Calculated properties

When SrAu4Te (F-43m, No. 216) is calculated with DFT (r2SCAN), the principal component of the electric field gradient at the gold site is -27.6 ×10²¹ V/m², the asymmetry parameter η of the Au EFG tensor is 0.00, the unsigned quadrupole coupling constant (QCC) of Au is 365 MHz and the highest Au NQR frequency is 183 MHz.
We ran r2SCAN+rVV10 on MgHg2Br6 (C2/m, No. 12) and found that its principal component of the electric field gradient at the mercury site is -37.7 ×10²¹ V/m² and its asymmetry parameter η of the Hg EFG tensor is 0.21.
When AuHfN (I4/mmm, No. 139) is calculated with DFT (r2SCAN), the principal component of the electric field gradient at the gold site is 37.6 ×10²¹ V/m², the asymmetry parameter η of the Au EFG tensor is 0.21, the unsigned quadrupole coupling constant (QCC) of Au is 497 MHz, the highest Au NQR frequency is 250 MHz and the principal component of the electric field gradient at the hafnium site is 23.0 ×10²¹ V/m².
When Bi7IrBr12 (R-3m, No. 166) is calculated with r2SCAN+rVV10, the principal component of the electric field gradient at the iridium site is -0.70 ×10²¹ V/m², the asymmetry parameter η of the Ir EFG tensor is 0.00, the unsigned quadrupole coupling constant (QCC) of Ir is 13.9 MHz and the highest Ir NQR frequency is 6.95 MHz.
When Y3Pt2Ga9 (Immm) is calculated with DFT (r2SCAN), the principal component of the electric field gradient at the platinum site is -1.07 ×10²¹ V/m² and the asymmetry parameter η of the Pt EFG tensor is 0.13.
We ran DFT (r2SCAN) on Ta6Nb5Au (Immm, No. 71) and found that its principal component of the electric field gradient at the gold site is -2.54 ×10²¹ V/m², its asymmetry parameter η of the Au EFG tensor is 0.86, its unsigned quadrupole coupling constant (QCC) of Au is 33.6 MHz and its highest Au NQR frequency is 18.8 MHz.
We ran DFT (r2SCAN) on LaSc2Ag2 (P4/mbm, No. 127) and found that its principal component of the electric field gradient at the lanthanum site is 15.1 ×10²¹ V/m², its unsigned quadrupole coupling constant (QCC) of La is 75.2 MHz, its highest La NQR frequency is 16.1 MHz and its principal component of the electric field gradient at the scandium site is -2.52 ×10²¹ V/m².
When SrCa2Pt2 (P4/mbm) is calculated with DFT (r2SCAN), the principal component of the electric field gradient at the platinum site is -18.9 ×10²¹ V/m² and the asymmetry parameter η of the Pt EFG tensor is 0.68.
We ran DFT (r2SCAN) on Pt3B (Imm2, No. 44) and found that its principal component of the electric field gradient at the boron site is -0.30 ×10²¹ V/m².
We ran DFT (r2SCAN) on La3Zn2Si2 (Immm, No. 71) and found that its principal component of the electric field gradient at the zinc site is 5.74 ×10²¹ V/m², its asymmetry parameter η of the Zn EFG tensor is 0.36, its unsigned quadrupole coupling constant (QCC) of Zn is 16.9 MHz, its highest Zn NQR frequency is 4.96 MHz, its principal component of the electric field gradient at the silicon site is -0.99 ×10²¹ V/m² and its asymmetry parameter η of the Si EFG tensor is 0.27.
When Na5AuO2Se (P4/mmm, No. 123) is calculated with DFT (r2SCAN), the principal component of the electric field gradient at the gold site is -53.7 ×10²¹ V/m², the asymmetry parameter η of the Au EFG tensor is 0.00, the unsigned quadrupole coupling constant (QCC) of Au is 710 MHz and the highest Au NQR frequency is 355 MHz.
When Zr2Pt2Ag (P4/mbm) is calculated with DFT (r2SCAN), the principal component of the electric field gradient at the platinum site is 23.3 ×10²¹ V/m² and the asymmetry parameter η of the Pt EFG tensor is 0.06.
We ran DFT (r2SCAN) on KAuC2 (P4/mmm, No. 123) and found that its principal component of the electric field gradient at the gold site is -99.9 ×10²¹ V/m² and its asymmetry parameter η of the Au EFG tensor is 0.00.
When Cu2HgGeTe2Se2 (Fmm2, No. 42) is calculated with r2SCAN+rVV10, the principal component of the electric field gradient at the mercury site is -10.3 ×10²¹ V/m² and the asymmetry parameter η of the Hg EFG tensor is 0.49.
We ran DFT (r2SCAN) on CaPtZn3 (Cmcm) and found that its principal component of the electric field gradient at the platinum site is 9.24 ×10²¹ V/m² and its asymmetry parameter η of the Pt EFG tensor is 0.86.
When HoPtGe (Pnma, No. 62) is calculated with DFT (r2SCAN), the principal component of the electric field gradient at the platinum site is 15.0 ×10²¹ V/m² and the asymmetry parameter η of the Pt EFG tensor is 0.23.
We ran DFT (r2SCAN) on Ba3PdPt (C2/m, No. 12) and found that its principal component of the electric field gradient at the platinum site is -1.75 ×10²¹ V/m² and its asymmetry parameter η of the Pt EFG tensor is 0.54.
When Ca3Ir2Ga4 (C2/m, No. 12) is calculated with DFT (r2SCAN), the principal component of the electric field gradient at the iridium site is 16.3 ×10²¹ V/m², the asymmetry parameter η of the Ir EFG tensor is 0.05, the unsigned quadrupole coupling constant (QCC) of Ir is 322 MHz and the highest Ir NQR frequency is 161 MHz.
When BaSr6Ir (C2/c, No. 15) is calculated with DFT (r2SCAN), the principal component of the electric field gradient at the barium site is 0.27 ×10²¹ V/m², the asymmetry parameter η of the Ba EFG tensor is 0.39, the unsigned quadrupole coupling constant (QCC) of Ba is 1.53 MHz, the highest Ba NQR frequency is 0.784 MHz, the principal component of the electric field gradient at the iridium site is -2.91 ×10²¹ V/m² and the asymmetry parameter η of the Ir EFG tensor is 0.72.
When BaPtAg2 (R3m) is calculated with DFT (r2SCAN), the principal component of the electric field gradient at the platinum site is 24.9 ×10²¹ V/m² and the asymmetry parameter η of the Pt EFG tensor is 0.00.
When AuSc7S5 (Cmcm, No. 63) is calculated with DFT (r2SCAN), the principal component of the electric field gradient at the gold site is -18.6 ×10²¹ V/m², the asymmetry parameter η of the Au EFG tensor is 0.84, the unsigned quadrupole coupling constant (QCC) of Au is 246 MHz and the highest Au NQR frequency is 137 MHz.
When YAuGa3 (I-4m2, No. 119) is calculated with DFT (r2SCAN), the principal component of the electric field gradient at the gold site is -15.2 ×10²¹ V/m², the asymmetry parameter η of the Au EFG tensor is 0.00, the unsigned quadrupole coupling constant (QCC) of Au is 201 MHz and the highest Au NQR frequency is 101 MHz.
We ran DFT (r2SCAN) on MoCrIr2 (P4/mmm, No. 123) and found that its principal component of the electric field gradient at the molybdenum site is 0.36 ×10²¹ V/m², its asymmetry parameter η of the Mo EFG tensor is 0.00, its unsigned quadrupole coupling constant (QCC) of Mo is 0.191 MHz and its highest Mo NQR frequency is 0.057 MHz.
We ran r2SCAN+rVV10 on AgHgAt2 (P-1, No. 2) and found that its principal component of the electric field gradient at the mercury site is -51.5 ×10²¹ V/m², its asymmetry parameter η of the Hg EFG tensor is 0.06, its unsigned quadrupole coupling constant (QCC) of Hg is 482 MHz and its highest Hg NQR frequency is 241 MHz.